Calculated properties

r2SCAN gives CaIrSn5 (space group P4/mmm) a mean atoms-in-molecules (AIM) basin volume for Ca of 14.2 Å3, a mean atoms-in-molecules (AIM) basin volume for Ir of 24.1 Å3 and a mean atoms-in-molecules (AIM) basin volume for Sn of 26.4 Å3.
r2SCAN gives Y5AsSe4 (space group Immm) an E_form of -2.00 eV/atom.
r2SCAN predicts that GaMg14Si (space group Amm2, orthorhombic) has a CIELAB lightness of 94, an a* value of 0.00, a CIE b* of 0.00 and a chroma C* of 0.00.
r2SCAN predicts that FeMgSn2 (space group Cmcm, orthorhombic) has a bulk resistivity times mean free path along the axis where the product is largest of 27.2 ×10⁻¹⁶ Ω m².
r2SCAN predicts that BaIrInGe (space group P4/nmm) has a Fermi-level DOS including spin-orbit effects of 0.27 per eV per atom.
r2SCAN+rVV10 predicts that Bi5In5Sn2 (space group C2/m, monoclinic) has an E_form of 0.09 eV/atom.
r2SCAN predicts that Ag2Al7Ca2La (space group R-3m, rhombohedral) has a mean atomic volume of 20.5 Å³/atom.
r2SCAN+rVV10 predicts that Tl2Pb3HgCl8 (space group R3m) has a number of electrons in occupied 5d states per Hg atom of 10, a centre of gravity of the occupied Hg 5d states with respect to the top of the valence band of -4.12 eV, a number of electrons in occupied 3p states per Cl atom of 5.5 and a centre of gravity of the occupied Cl 3p states with respect to the top of the valence band of -2.77 eV.
r2SCAN gives Fe6Al2B (space group Fm-3m) an ε_2 at 0.5 eV excluding the intraband (Drude) term of 86, an ε_2 at 0.75 eV excluding the intraband (Drude) term of 30, an ε_2 at 1 eV excluding the intraband (Drude) term of 24, an ε_2 at 1.25 eV excluding the intraband (Drude) term of 19, an ε_2 at 1.5 eV excluding the intraband (Drude) term of 22 and an ε_2 at 2 eV excluding the intraband (Drude) term of 17.
r2SCAN gives CuH2PSe4 (space group P1, triclinic) a distance to the convex hull of 24 meV per atom, a cohesive energy E_c of 2.83 eV/atom and a ρ of 4.07 g cm⁻³.
r2SCAN predicts that BaYON (space group Pca21) has a valence-band separation E_v1 − E_v2 of 0.00 eV.
r2SCAN predicts that CoFe6Pt (space group R-3m, rhombohedral) has a magnetic moment per atom of 2.40 Bohr magnetons per atom.
r2SCAN+rVV10 gives In2Sn2Se5 (space group C2/m) an E_form of -0.52 eV/atom.
r2SCAN predicts that Sr2Cu3ZnAl4 (space group P-4m2) has an E_form of -0.24 eV/atom.
r2SCAN predicts that AgMg3Pd4 (space group R-3m, rhombohedral) has a number of electrons in occupied 4d states per Pd atom of 9.6, a centre of gravity of the occupied Pd 4d states with respect to the Fermi energy of -3.05 eV, a number of electrons in occupied 4d states per Ag atom of 9.9 and a centre of gravity of the occupied Ag 4d states with respect to the Fermi energy of -4.80 eV.
HSE06 predicts that α-cristobalite BeF2 has a computed minimum direct band gap of 10.67 eV and a computed band-gap energy (incl. SOC) of 10.67 eV.
r2SCAN+rVV10 predicts that CaC8O4F4·4H2O (space group P21/m, monoclinic) has an E_form of -1.17 eV/atom.
r2SCAN+rVV10 gives C12H10ClN3O4 (space group P-1, triclinic) a number of electrons in occupied 2p states per N atom of 3.1, a centre of gravity of the occupied N 2p states with respect to the top of the valence band of -5.75 eV, a number of electrons in occupied 3p states per Cl atom of 5.0 and a centre of gravity of the occupied Cl 3p states with respect to the top of the valence band of -3.25 eV.
r2SCAN+U predicts that BaCaF7Mo (space group P21/c, monoclinic) has a valence-band separation E_v1 − E_v2 within the VBM spin channel of 0.00 eV and an energy separation between the spin-up and spin-down valence-band maxima of 2.50 eV.
r2SCAN+rVV10 shifted to the HSE06 gap gives AsCsCuRb (space group P21/m, monoclinic) a refractive index at 589 nm in a direction 26° from the a axis of 2.57, a n(589 nm) at 46° from c of 2.90 and a real part of the refractive index for E ∥ b at 589 nm of 3.26.
r2SCAN shifted to the HSE06 gap gives Ba3MgO9Sb2 (space group P63/mmc, hexagonal) a direct optical absorption onset E_onset at 1 μm⁻¹ of 5.21 eV, a computed absorption onset energy minus bandgap of 0.39 eV, a direct optical absorption onset E_onset at 10 μm⁻¹ of 5.90 eV, a linear absorption coefficient (direct transitions, 589 nm) of 0.00 per μm and an ideal solar cell efficiency for a 0.5 μm thick absorber with direct absorption only of 0.0 %.
r2SCAN gives Ga2Mg3 (space group P4/mbm, tetragonal) a hyperbolic bandwidth of 0.00 eV and a mean ε2 over 800–2500 nm (interband only, no Drude term) of 42.
r2SCAN gives Ga2Ir2Mg (space group P4/mbm, tetragonal) a K_0 of 180 GPa.
r2SCAN gives Ca3TiTa3N8 (space group R-3m) a Fermi-level DOS including spin-orbit effects of 0.15 per eV per atom and an E_coh (SOC) of 6.24 eV/atom.